At the DFT (PBEsol) level, an ultrathin sheet of InTe (fixed InSe cell) shows a lowest optical phonon at the zone centre (negative if imaginary) of 30.24 cm⁻¹.
According to PET-OMat-S (machine-learned potential), Co3PdFe3 in R3 has an energy of formation of 0.1 eV per atom.
According to r2SCAN meta-GGA, SrMnGa4O8 in No. 44 has a largest spin moment on one atom of 4.590 μB.
According to HSE06 hybrid DFT, Ga6PAs3Sb2 in Pmm2 has a theoretical smallest direct gap of 1.251 eV.
Experiment gives MgTe (phase not stated) a zone-centre TO phonon of 235 cm⁻¹ (300 K, Raman spectroscopy). At the DFT (PBE) level, MgTe in F-43m (remark: without LO-TO splitting) shows a top optical phonon of 230 cm⁻¹.
Experiment gives unstrained WS2 (2H, P63/mmc) a band gap of 1.4 eV (bulk, indirect). According to PBE+D3(BJ), WS2 in No. 194 (+1.6% equibiaxial strain in (0001)) has a theoretical band gap of 0.9 eV.
According to revTPSS, ordered Sn0.5Ge0.25Si0.25O2 in No. 5 has a theoretical band gap of 2.9 eV.
At the MACE-MPA-0 (machine-learned potential) level, KAgO in R3m shows a lowest optical phonon at the zone centre (negative if imaginary) of 22.72 cm⁻¹.
According to PBEsol+D3, GaAl5N6 in No. 157 has a mean electron mass of 0.30 electron masses.
At the PET-OMat-S (machine-learned potential) level, TiZrVSi6 in No. 3 shows a shear modulus (Hill average) of 96.75 GPa, a Young's modulus (Hill average) of 236.5 GPa, a Poisson's ratio (Hill average) of 0.222, a longitudinal speed of sound in a polycrystal of 7.720 km/s, a transverse speed of sound in a polycrystal of 4.614 km/s and an elastic Debye temperature of 622.6 K.
According to DFT (PBEsol), an ultrathin sheet of ordered BiSbSe1.5Te1.5 (remark: doubtful) has an ionization potential of 5.6 eV.
At the DFT-LDA level, Li2InPb in No. 225 (remark: without LO-TO splitting) shows a top optical phonon of 297 cm⁻¹.